Q: What does r²SCAN+rVV10 with HSE06 band edges give for a Ga2Te5 (100)/Bi2O2S (021) junction?
A: The VBM of Ga2Te5 relative to Bi2O2S is -0.57 eV.

Task: estimate the r²SCAN+rVV10 with HSE06 band edges result for F-43m GaP(110) on Fd-3m ZnAl2O4(110).
Answer: VBM of GaP relative to ZnAl2O4 2.99 eV and CBM of GaP relative to ZnAl2O4 -0.83 eV

Task: estimate the r²SCAN+rVV10 with HSE06 band edges result for P63/mmc BN(0001) on P63/mmc LiNbO2(0001).
Answer: VBM of BN relative to LiNbO2 -5.08 eV and CBM of BN relative to LiNbO2 -1.92 eV

Q: What does r²SCAN+rVV10 with HSE06 band edges give for Pnma GeS(100) on P-421m AgYTe2(101)?
A: The VBM of GeS relative to AgYTe2 is -0.20 eV and the CBM of GeS relative to AgYTe2 is 0.05 eV.

Task: estimate the r²SCAN+rVV10 with HSE06 band edges result for a SrZrN2 (10-14)/ZnAl2S4 (110) junction.
Answer: VBM of SrZrN2 relative to ZnAl2S4 2.23 eV and CBM of SrZrN2 relative to ZnAl2S4 -0.03 eV

Q: What does r²SCAN+rVV10 with HSE06 band edges give for a rhombohedral BaTiO3 (11-20)/ZnSnP2 (110) junction?
A: The VBM of BaTiO3 relative to ZnSnP2 is -3.39 eV and the CBM of BaTiO3 relative to ZnSnP2 is -1.44 eV.

Q: What does r²SCAN+rVV10 with HSE06 band edges give for Pnma BaSi2O5(100) on R-3 MgTiO3(0001)?
A: The VBM of BaSi2O5 relative to MgTiO3 is -0.98 eV and the CBM of BaSi2O5 relative to MgTiO3 is 0.43 eV.

Q: What does r²SCAN+rVV10 with HSE06 band edges give for a SrF2 (110)/ScAlN2 (010) [wurtzite (10-10)] junction?
A: The VBM of SrF2 relative to ScAlN2 is -4.44 eV and the CBM of SrF2 relative to ScAlN2 is 0.43 eV.

Q: What does r²SCAN+rVV10 with HSE06 band edges give for Ibam SiSe2(110) on Pnma CsPbBr3(010)?
A: The VBM of SiSe2 relative to CsPbBr3 is -0.68 eV.

Task: estimate the r²SCAN+rVV10 with HSE06 band edges result for a MgTi2O5 (001)/MoO3 (100) junction.
Answer: VBM of MgTi2O5 relative to MoO3 2.29 eV and CBM of MgTi2O5 relative to MoO3 3.54 eV

Task: estimate the r²SCAN+rVV10 with HSE06 band edges result for Pm-3m SrTiO3(100) on I4/m Ba2CaWO6(110).
Answer: VBM of SrTiO3 relative to Ba2CaWO6 0.43 eV and CBM of SrTiO3 relative to Ba2CaWO6 -0.48 eV

Task: estimate the r²SCAN+rVV10 with HSE06 band edges result for a KErS2 (10-14)/AlInP2 (100) [zincblende (110)] junction (remark: 4f levels left out).
Answer: VBM of KErS2 relative to AlInP2 -0.99 eV and CBM of KErS2 relative to AlInP2 0.03 eV

Task: estimate the r²SCAN+rVV10 with HSE06 band edges result for P4/nmm SmSF(001) on R-3m Th3N4(0001) (remark: 4f levels left out).
Answer: VBM of SmSF relative to Th3N4 -1.58 eV and CBM of SmSF relative to Th3N4 -1.78 eV

Task: estimate the HSE06 result for F-43m GaP(110) on P-4m2 Si3Ge(112) [diamond structure (110)] (remark: not checked against measurements).
Answer: VBM of GaP relative to Si3Ge -0.66 eV and CBM of GaP relative to Si3Ge 0.72 eV

Q: What does r²SCAN+rVV10 with HSE06 band edges give for P63/m AcBr3(11-20) on F-43m AlP(110)?
A: The VBM of AcBr3 relative to AlP is -2.12 eV and the CBM of AcBr3 relative to AlP is 0.55 eV.

Task: estimate the r²SCAN+rVV10 with HSE06 band edges result for a cubic CuI (100)/CdSnP2 (100) junction, lattice match 3 (remark: not checked against measurements).
Answer: VBM of CuI relative to CdSnP2 -0.39 eV and CBM of CuI relative to CdSnP2 0.97 eV

Task: estimate the r²SCAN+rVV10 with HSE06 band edges result for an Ac2O3 (0001)/InSiTe3 (0001) junction.
Answer: VBM of Ac2O3 relative to InSiTe3 -0.36 eV and CBM of Ac2O3 relative to InSiTe3 3.65 eV

Task: estimate the r²SCAN+rVV10 with HSE06 band edges result for a Rb2HgO2 (101)/K2Se3 (110) junction.
Answer: VBM of Rb2HgO2 relative to K2Se3 -0.42 eV and CBM of Rb2HgO2 relative to K2Se3 1.49 eV

Task: estimate the r²SCAN+rVV10 with HSE06 band edges result for Pa-3 FeS2(100) on I41/a BaWO4(001).
Answer: VBM of FeS2 relative to BaWO4 2.62 eV and CBM of FeS2 relative to BaWO4 -1.35 eV

Task: estimate the r²SCAN+rVV10 with HSE06 band edges result for a TiP2S6 (100)/BeAl2O4 (101) junction.
Answer: VBM of TiP2S6 relative to BeAl2O4 2.06 eV and CBM of TiP2S6 relative to BeAl2O4 -4.02 eV

Task: estimate the r²SCAN+rVV10 with HSE06 band edges result for a ZnGeAs2 (101)/ZnSnAs2 (101) junction, lattice match 2 (remark: not checked against measurements).
Answer: VBM of ZnGeAs2 relative to ZnSnAs2 0.01 eV and CBM of ZnGeAs2 relative to ZnSnAs2 0.39 eV

Task: estimate the r²SCAN+rVV10 with HSE06 band edges result for a Na2PtO2 (001)/HfSiO4 (110) junction.
Answer: VBM of Na2PtO2 relative to HfSiO4 5.37 eV and CBM of Na2PtO2 relative to HfSiO4 1.26 eV

Q: What does r²SCAN+rVV10 with HSE06 band edges give for a TiP2S6 (100)/BaSb2O6 (10-12) junction?
A: The VBM of TiP2S6 relative to BaSb2O6 is 2.10 eV and the CBM of TiP2S6 relative to BaSb2O6 is -0.44 eV.

Q: What does r²SCAN+rVV10 with HSE06 band edges give for a FeSi (100)/Ba2In2O5 (100) junction?
A: The VBM of FeSi relative to Ba2In2O5 is -0.19 eV and the CBM of FeSi relative to Ba2In2O5 is -0.91 eV.